{"formula": "triclinic Li₃Cr₂(CO₃)₂(PO₄)₂", "sg": "P1", "xc": "r²SCAN+U", "magnetic moment [Bohr magnetons per atom]": 0.2}
{"formula": "NpHS", "sg": "P-6m2", "xc": "r2SCAN", "magnetic moment [Bohr magnetons per atom]": 0.0}
{"formula": "tetragonal NaAmW₂O₈", "sg": "I-4", "xc": "r2SCAN", "magnetic moment [Bohr magnetons per atom]": 0.5}
{"formula": "orthorhombic NbMnCoIr", "sg": "Pmmm", "xc": "r2SCAN", "magnetic moment [Bohr magnetons per atom]": 1.4}
{"formula": "rhombohedral CsCo₂SbBr₈", "sg": "R-3", "xc": "r²SCAN+U+rVV10", "magnetic moment [Bohr magnetons per atom]": 0.0}
{"formula": "trigonal PbInNpCl₆", "sg": "P-31c", "xc": "r²SCAN+rVV10", "magnetic moment [Bohr magnetons per atom]": 0.4}
{"formula": "Ni5PdS8", "sg": "F-43m", "xc": "r2SCAN", "magnetic moment [Bohr magnetons per atom]": 0.0}
{"formula": "monoclinic FeAsO₄", "sg": "P2₁/c", "xc": "r²SCAN+U", "magnetic moment [Bohr magnetons per atom]": 0.0}